First-principles data

crystal, symmetry, functional, result
BaIn2Te2S2, No. 66, r²SCAN and r²SCAN+rVV10, highest polar LO phonon frequency 311 cm-1
VSiO3, C2/c, r²SCAN+U, phonon cut-off frequency ν_max 1130 cm-1; highest Γ-point LO phonon wavenumber 1117 cm-1; phonon band center 482 cm-1; TD derived from the average phonon frequency 925 K; maximum phonon gap 93 cm-1; E_ZPE 89.7 meV atom⁻¹